According to DFT (r2SCAN), Cu3Au-type Pt3Zn has a magnetic moment per atom of 0.00 μB/atom. At the r²SCAN+rVV10 level, GaAl7Si16O40(O2)4 [P1] shows a magnetic moment per atom of 0.00 μB/atom.